Calculated properties

DD-PBE0 on HSE06 geometries predicts that Fe on Mg's site in MgO (space group Fm-3m) (charge +2, spin 2, about D4h symmetry, nucleus: Mg with 6 O at 2.06 to 2.16 Å, 4.25 Å from the atom with the most spin, mean of 2 alike) (remark: the isotropic part lacks core polarization) has an isotropic part of the ²⁵Mg hyperfine tensor of -0.35 MHz and an anisotropic ²⁵Mg hyperfine coupling constant b (A∥ = a + 2b) of -0.12 MHz. scalar-relativistic r2SCAN predicts that the Tc–Re pair (neutral atoms, isolated) (lowest electronic state found, relative to the separate atoms) (remark: not checked against measurements; r2SCAN's free Tc atom has a configuration that isn't the lowest in CCSD(T); lacks spin-orbit coupling, which matters here) has an energy relative to the separated atoms at R = 1.1 Å of 132.0 eV, an energy relative to the separated atoms at R = 1.2 Å of 77.77 eV, an energy relative to the separated atoms at R = 1.3 Å of 44.30 eV, an energy relative to the separated atoms at R = 1.4 Å of 23.86 eV, an energy relative to the separated atoms at R = 1.5 Å of 11.56 eV and an energy relative to the separated atoms at R = 1.6 Å of 4.338 eV. r2SCAN+rVV10 predicts that an isolated slab with 5 metal-atom layers built from bulk P42/nmc HfO₂ in the (101) orientation (indexed on a 3.6 × 3.6 × 5.2 Å cell, with 4 × (O added as a peroxide) on each face per 45 Å² cell) (remark: not checked against measurements; it may have no barrier to the lower form; only metastable) has a layer-averaged cation Bader charge (cation layer 1 from the surface, mean of top and bottom) of 2.64 e, a layer-averaged cation Bader charge (cation layer 2 from the surface, mean of top and bottom) of 2.67 e and a layer-averaged cation Bader charge (cation layer 3 from the surface, mean of top and bottom) of 2.68 e. rev-vdW-DF2//r2SCAN+rVV10 predicts that the etch step Cl(g) → Cl (on its neighbour Si), with none of the surface's bonds parted (the first reaction of Cl• near the Si-Si back bond of (*Si)2SiF2; once the site has reacted with 1 F2) on silicon (100)-(2×1) with a single fluorine on each dimer atom (1.18 nm² cell) (remark: not checked against measurements; the path was followed in a higher electronic state; without the halogen atom's spin-orbit coupling) has a reaction energy from the separated reactants to the product of -1.58 eV. DFT (r2SCAN) gives a Ga atom (bonded to 4 O; 3.74 Å from the defect) at interstitial H (charge -1; as H on metal; nearest metals Ga at 1.5 Å, Zn at 2.3 Å, Ga at 3.1 Å, Ga at 3.2 Å and Ga at 3.2 Å) in amorphous oxide with a metal composition of In:Ga:Zn = 1:2:1 (remark: such values missed their lab check; a learned potential made the glass; usually not the lowest form at this charge) a C_Q(⁷¹Ga) of -21.6 MHz and a ηQ of 0.78. r2SCAN+rVV10 predicts that BCl₃ on vicinal-silanol-terminated α-quartz SiO₂(10-10) (7.6 silanols per nm²) (coverage 0.76 per nm², intact) has a length of the shortest adsorbate-to-surface B-O bond of 1.54 angstrom, a shortest O-H···Cl hydrogen bond length, from surface H to acceptor Cl of 2.20 angstrom and a largest B-Cl bond length change upon adsorption of 0.113 angstrom. PBEsol on r2SCAN geometries predicts that vacancy-mediated Au diffusion in niobium boride (NbB₂) (space group P6/mmm, hexagonal) (on Nb's site, paired with a vacancy of Nb) (remark: not checked against measurements; activation energies built on it missed their lab check) has an in-plane migration barrier, (001) plane of 5.92 eV, an Em (3D), upper bound of 8.25 eV and an E_saddle,max (solute hops) − E_min (solute–vacancy pair) of 5.92 eV. RPBE on rescaled PBEsol geometries gives adsorbed atomic F on the (110) surface of W (space group Im-3m, cubic) (unreconstructed, with the step along [1-11], on the vicinal (5 4 -1) surface with terraces 11.6 Å wide, one F per 8.2 Å of step) (remark: the same calculation in r2SCAN+rVV10 missed its lab check) an E_terrace − E_step (total energies at the most stable site of each kind, positive if the step is preferred) of 0.78 eV, a ΔE_step per unit step length (F, terrace → step) of -94 meV/Å, a log10 of the step-to-terrace site occupancy ratio (most stable site of each, dilute Boltzmann estimate at 25 °C) of 13.2, a log10 of the step-to-terrace site occupancy ratio (most stable site of each, dilute Boltzmann estimate at 200 °C) of 8.3 and a log10 of the step-to-terrace site occupancy ratio (most stable site of each, dilute Boltzmann estimate at 400 °C) of 5.9.